First-principles data

crystal	system	theory	remark	result
B on the Si site of a Si dangling bond with back bonds to two C and one N, near the interface of nitrided SiO2 on (11-20) 4H-SiC	d = 0.7 Å into 4H-SiC from interface 1	DFT-r2SCAN	one site in one model; not checked against measurements	passivation reaction energy (negative if exothermic) exchanging atoms with α-rhombohedral B and Si (Fermi level at mid-gap of 4H-SiC) -0.33 eV
B_Si substituent at a Si dangling-bond site with three N back-bonds near the Si3N4/polar-Al0.25Ga0.75N interfaces	depth 5.1 Å in a-Si3N4 from interface 2 with the N face (000-1) of Al0.25Ga0.75N	HISS	one site in one model; not checked against measurements	passivation reaction energy (negative if exothermic) exchanging atoms with α-rhombohedral B and Si (Fermi level at mid-gap of Al0.25Ga0.75N) -1.43 eV